Calculated properties

formula & space group & system & functional & remark & result \\
\hline
MgFe$_{2}$O$_{3}$ & C2/m & at 1.5 GPa & DFT-r2SCAN & not the ground state & longest center-to-vertex distance in the Fe coordination polyhedron 2.155 Å; volume change -0.842 % \\
OsRuFe$_{2}$P$_{8}$ & C2/m & +2% uniaxial strain along [001] & DFT-HSE06 & - & longest center-to-vertex distance in the Fe coordination polyhedron 2.275 Å; average Poisson strain -0.308 % \\
LiFeF4 & Cmmm & - & DFT-HSE06 & - & longest center-to-vertex distance in the Fe coordination polyhedron 1.984 Å \\
Fe3Ga & Immm & +2% uniaxial strain along [010] & DFT-r2SCAN & - & longest center-to-vertex distance in the Fe coordination polyhedron 3.015 Å; average Poisson strain -0.594 % \\